Computed values

[PBEsol+D3(BJ)] magnesium cadmium mercury telluride (MgCdHgTe3) in #44 (remark: doubtful: it includes the strain energy of another functional's geometry): formation energy per atom = -0.34 eV per atom
[GGA-PBEsol] CaRh3Sn2 in P6mm: formation energy per atom = -0.57 eV per atom
[rVV10] ZrIr2SSe5 in #8: formation energy per atom = -0.61 eV per atom
[r2SCAN meta-GGA] Ti2WNbRu4 intermetallic in #123: formation energy per atom = -0.37 eV per atom
[optB88-vdW] ZrSnS3Se in #156: formation energy per atom = -1.08 eV per atom
[r2SCAN+rVV10] NaLi5Cl3Br3 in #1: formation energy per atom = -1.97 eV per atom
[MS0] TiPdAu intermetallic in #107: formation energy per atom = -0.76 eV per atom
[GGA-PBEsol] Zr3Rh2AuAl3 intermetallic in #189: formation energy per atom = -0.79 eV per atom
[optB88-vdW] Sc4Au6CuAg intermetallic in #107 (remark: doubtful: it includes the strain energy of another functional's geometry): formation energy per atom = -0.75 eV per atom
[GGA-PBEsol] MgCd7SSe7 in #156: formation energy per atom = -0.66 eV per atom
[r2SCAN meta-GGA] Be3ZnS3Te in R3m: formation energy per atom = -0.90 eV per atom
[r2SCAN+SOC] ZrPt8 in I4/mmm: formation energy per atom = -0.51 eV per atom
[GGA-PBEsol] HfMnRuRh intermetallic in #216: formation energy per atom = -0.40 eV per atom
[HSE06 hybrid DFT] iridium nickel palladium silicide (Ir4NiPd3Si4) in #121: formation energy per atom = -0.50 eV per atom
[r2SCAN meta-GGA] nickel tin arsenide (Ni6SnAs) in #123: formation energy per atom = -0.13 eV per atom
[PET-OMat-S (machine-learned potential)] ZnIn4P4Se in #160: formation energy per atom = -0.32 eV per atom
[r2SCAN meta-GGA] lutetium indium sulfide (Lu3InS6) in #146: formation energy per atom = -1.93 eV per atom
[GGA-PBEsol] AuBe5-type ZrCu5: formation energy per atom = -0.14 eV per atom
[HSE06 hybrid DFT] Li2Al2SSe3 in #5: formation energy per atom = -1.28 eV per atom
[r2SCAN meta-GGA] lithium palladium hydride (LiPd2H) in #227: formation energy per atom = -0.14 eV per atom
[PET-OMat-S (machine-learned potential)] La3In2 intermetallic in #71: formation energy per atom = -0.43 eV per atom
[RPA@r2SCAN] Cr3Ru intermetallic in #71: formation energy per atom = 0.08 eV per atom
[PET-OMat-S (machine-learned potential)] RuPd in P-3m1: formation energy per atom = 0.05 eV per atom
[r2SCAN meta-GGA] strontium lithium magnesium phosphide (Sr3Li2Mg2P4) in #164: formation energy per atom = -1.16 eV per atom